Calculated properties

Within LDA, the CsRb2MgBr5 (100) surface (Immm, #71) (7.9 Å thin film) is found to have an EA of 2.10 eV. Rb substituting for Ba in Ba2NbIrO6 (Fm-3m) (1 in 6) was studied in vdW-DF-cx, where its calculated widest band gap in the vicinity of the Fermi level equals 1.089 eV and its calculated gap between the highest occupied and lowest unoccupied levels equals 0.000 eV. the NaMnCl3 (10-11) surface (R-3, #148) (10.8 Å thin film) was studied in HSE03, where its magnetization M equals 1.00 μ_B/atom. MgCd2S2Te (P3m1) was studied in OFR2, where its calculated minimum direct energy gap equals 0.368 eV.